First-principles data

trigonal ZnAl2SnO6 (P-3m1) / optB88-vdW / calculated band-gap energy 0.00 eV
trigonal Mg3SeTe2 (P3m1) / PET-OMat-S+D3(BJ) (machine-learned potential) / average volume per atom 30.5 Å³/atom
tetragonal Co2PtNi9 (P4/mmm) / RPBE / density of states N(E) averaged over approximately E_F ± 0.4 eV 1.339 states/eV per atom / electron spin polarization in an energy window around E_F -67.63 % / maximum spin magnetic moment on a single atom 1.823 Bohr magnetons
VTaAs2Br2, sheet / GGA-PBE / magnetic moment per atom 0.22 μB/atom
orthorhombic MnFe2Pd3Ni6 (Pmm2) / GGA-PBE / density of states N(E) averaged over approximately E_F ± 0.4 eV 0.799 states/eV per atom / electron spin polarization in an energy window around E_F -43.90 % / maximum spin magnetic moment on a single atom 3.508 Bohr magnetons
CuAu-ordered InGaSb2 (P-4m2), -0.5% biaxial strain in the (001) plane / DFT-LDA / minimum optical phonon frequency ω_min at the Γ point (imaginary modes negative) 42.51 cm⁻¹
WMoSe4 (P-6m2) / PBE+D3(BJ) / average volume per atom 19.8 Å³/atom
tetragonal Li3PS4 (I-42m), at p = 5 GPa / r²SCAN / calculated E_g^dir 3.376 eV
PdTa2S5Se, sheet, ε_xx = +3%, other strain components zero, x ∥ shortest lattice vector / GGA-PBEsol / calculated band-gap energy 0.00 eV
trigonal MgPb3Se2Te2 (P3m1) / GGA-PBEsol / density ρ 5.855 g/cm3 / mean NN distance 2.877 Å / cell parameter a 4.447 Å / cell parameter along the c axis 35.07 Å / ⟨d_NN⟩ (Pb site, 4-fold coordination) 3.012 Å
tetragonal SrBaF4 (P4/mmm) / PET-MAD-S 1.6 (machine-learned potential) / minimum optical phonon frequency ω_min at the Γ point (imaginary modes negative) 111.0 cm⁻¹
orthorhombic LaAgSe2 (P212121) / r²SCAN / average volume per atom 27.8 Å³/atom